- C12H12Cl4AuN2 (P-1), at a pressure of 0.5 GPa: r2SCAN+D3(BJ) volume 11.2 Å³/atom
- Pb5S3SnTe3 (P3m1): GGA-PBEsol volume 29.0 Å³/atom